Computed values

Crystal	System	Theory	Remark	Result
one carbon atom introduced into the amorphous TiN structure	one supercell, lowest-energy site, Ti at 2.00, 2.11, 2.12, 2.16 and 2.51 Å	r2SCAN meta-GGA	a most stable site has a host atom moved to another place, and a lower one may have been missed; a learned potential made the glass	lowest of the three C vibrational frequencies with host atoms fixed 326 cm⁻¹; C vibrational frequency (host atoms fixed, middle of three modes) 542 cm⁻¹; highest of the three local vibrational mode (LVM) frequencies of C in the frozen host 677 cm⁻¹
the transition state for diffusion of C into the Ni-terminated δ-Ni2Si(100) surface	axes b < a < c, 1.9 C atoms/nm², between its most stable site up to 2.15 Å deep and that 2.15 to 4.3 Å deep	rev-vdW-DF2	the saddle leads to a state with a displaced host atom	frozen-host vibration frequency of the carbon atom for the softer of its two modes transverse to the path 522 cm⁻¹; C vib. freq. (fixed host, higher of 2 modes ⊥ to path) 781 cm⁻¹